At the r2SCAN level, the Si vacancy at the 90° Shockley partial dislocation in Si in Fd-3m (Burgers vector 1/6⟨112⟩, line along ⟨110⟩, glide plane (111), core structure: glide set, with the single-period reconstruction, one defect per 15.4 Å of line) (remark: this method missed its lab check) shows an E_b to the dislocation (q = 0, E_b > 0 attractive) of 2.59 eV.

At the RPBE on PBEsol geometries level, substitutional Sn on the W site at the 1/2⟨111⟩ edge dislocation in W in Im-3m (1/2⟨111⟩(110) slip system, dislocation line along ⟨112⟩, one defect every 7.7 Å along the dislocation) (remark: the same calculation in r2SCAN missed its lab check) shows an E_b to the dislocation, positive if attractive of 1.64 eV.

According to HSE06 on r2SCAN geometries, the Si vacancy at the threading edge (a-type) dislocation in SiC in P63mc (4H polytype, b = 1/3⟨11-20⟩, line direction [0001], slip plane (1-100), lowest-energy core found, defect spacing 10.1 Å along the line) (remark: the same calculation in r2SCAN missed its lab check in Si; may not be converged with the cell's size; a better reconstructed core would probably bind less; a neighbour fills the vacancy at the core or in the bulk) has a binding energy to the dislocation (positive = attractive) for a mid-gap Fermi level, charge state 0 at the core and +1 in the bulk of 6.01 eV and an E_b to the dislocation (q = +1, E_b > 0 attractive) of 5.63 eV.